First-principles data

| Compound | System | Method | Remark | Log10 of the zero-point-corrected forward rate per second (at 125 °C) | Log10 of the zero-point-corrected forward rate per second (at 400 °C) | Log10 of the zero-point-corrected reverse rate per second (at 125 °C) | Log10 of the zero-point-corrected reverse rate per second (at 400 °C) |
|---|---|---|---|---|---|---|---|
| a Si dangling bond (backed by two C and one N) near the interface of nitrided SiO2 on 4H-SiC(11-20) | 0.6 Å into the 4H-SiC from interface 1, total charge 0, reaction: Si-H → H in one of that atom's back bonds | HISS + transition-state theory with a kT/h prefactor | one path at one site in one model; the bonds that change differ from those named; the same calculation in HSE06 missed its lab check | -30.5 | -12.6 | 5.3 | 8.6 |
| regular Si-Si bond near the nitrided SiO2/Si(001) interface | 1.2 Å into the Si from interface 1, total charge 0, reaction: Si-Si + NH3 → Si-NH2 + H-Si | RPBE + transition-state theory with a kT/h prefactor | one path at one site in one model; not checked against measurements | -9.8 | -0.3 | -2.2 | 4.2 |